First-principles data

* S2Sc3Se (P6_3/mmc), (10-12) surface: r2SCAN meta-GGA surface energy γ 0.9 J/m^2
* Hf6N2O (P-31m), (10-11) surface: r2SCAN meta-GGA surface energy γ 2.3 J/m^2
* La2SrTe4 (I-42d), (211) surface: r²SCAN+rVV10 surface energy γ 0.7 J/m^2
* AlFe4Ge (C2/m), (001) surface: r2SCAN meta-GGA surface energy γ 1.6 J/m^2
* F6InLiZn (P321), (11-21) surface: r2SCAN meta-GGA surface energy γ 0.7 J/m^2
* AgInS4Zn2 (I-42m), (101) surface: r²SCAN+rVV10 surface energy γ 0.7 J/m^2
* AsCdPSn (I2_12_12_1), (011) surface: r2SCAN meta-GGA surface energy γ 0.6 J/m^2
* Sc4FeAl3 (P4/mmm), (110) surface: r2SCAN meta-GGA surface energy γ 1.5 J/m^2
* SSeSi (Ima2), (001) surface: r²SCAN+rVV10 surface energy γ 0.1 J/m^2
* Co2Fe7Lu3 (R-3m), (01-18) surface: r2SCAN meta-GGA surface energy γ 2.0 J/m^2
* IrMn3 (P6_3/mmc), (10-10) surface: r2SCAN meta-GGA surface energy γ 1.8 J/m^2
* GeNiO6Te (P4_2nm), (201) surface: r²SCAN+U (remark: may be polar) surface energy γ 1.5 J/m^2
* spinel CuIn5S8, (310) surface: r2SCAN meta-GGA (remark: perhaps lowered by a distortion) surface energy γ 0.5 J/m^2
* NbO4Ru (Cmmm), (010) surface: r2SCAN meta-GGA surface energy γ 0.9 J/m^2
* ordered Hg0.2Cd0.8Te (I-4), (210) surface: r²SCAN+rVV10 surface energy γ 0.3 J/m^2
* ordered Hg0.5Zn0.5S (R3m), (01-18) surface: r²SCAN+rVV10 surface energy γ 0.5 J/m^2
* HfO6Sr4 (R-3c), (21-31) surface: r2SCAN meta-GGA surface energy γ 1.0 J/m^2
* GaSb3Ti5 (P6_3/mcm), (10-10) surface: r2SCAN meta-GGA surface energy γ 1.2 J/m^2
* Ce2N3Sr (P6_3/mmc), (0001) surface: r2SCAN meta-GGA surface energy γ 1.1 J/m^2
* Ba3SiO5 (I4/mcm), (112) surface: r2SCAN meta-GGA surface energy γ 0.8 J/m^2
* Cu2GeS3TeZn (P1), (011) surface: r2SCAN meta-GGA surface energy γ 0.4 J/m^2
* NaSi (C2/c), (11-1) surface: r²SCAN+rVV10 surface energy γ 0.4 J/m^2
* C3GaZr4 (P6_3/mmc), (10-10) surface: r2SCAN meta-GGA surface energy γ 1.9 J/m^2
* Ag8Al4Ba (I4/mmm), (110) surface: r2SCAN meta-GGA surface energy γ 0.8 J/m^2
* F6SbTl (R-3), (14-50) surface: r²SCAN+rVV10 surface energy γ 0.2 J/m^2
* Ta3Ga2 (P4/mbm), (221) surface: r2SCAN meta-GGA surface energy γ 2.6 J/m^2
* HgTi(AsO4)2 (C2/m), (010) surface: r2SCAN meta-GGA surface energy γ 0.6 J/m^2
* TlSr2BiO6 (C2/m), (100) surface, another cut: r2SCAN meta-GGA (remark: may be polar) surface energy γ 1.1 J/m^2
* BaVTeO6 (P-31c), (11-23) surface: r2SCAN meta-GGA (remark: perhaps lowered by a distortion) surface energy γ 0.6 J/m^2
* Cd2Se3TeZn2 (C2), (101) surface: r²SCAN+rVV10 surface energy γ 0.5 J/m^2
* monoclinic BiO3Sc, (10-1) surface: r²SCAN+rVV10 surface energy γ 1.0 J/m^2
* Nb2PtTe6 (C2/m), (001) surface: r²SCAN+D4 surface energy γ 0.2 J/m^2